SOGGA gives Ga4CN2O [I-42m] a calculated energy band gap of 1.58 eV.
DFT-HSE06 gives ordered ZnSe0.6S0.2Te0.2 [No. 8] a calculated energy band gap of 1.99 eV.